Simulation summary

SiC (space group P6$_{3}$mc, no. 186), interstitial F at the core of the basal 90° Shockley partial dislocation with C core atoms, 4H polytype, Burgers vector 1/3⟨1-100⟩, line along ⟨11-20⟩, glide plane (0001), core structure: glide set, with the double-period reconstruction, one defect per 12.3 Å of line; DFT-r2SCAN; distance from F to its nearest atom (at the core, charge 0): 1.61 Å; Löwdin charge of F (at the core, charge 0): -0.44 e; Hirshfeld moment of F (at the core, charge 0): 0.05 μB; distance of its best site from the core's centre (charge 0): 0.7 Å; excess Voronoi volume of its best site in the clean core (charge 0): 0.9 %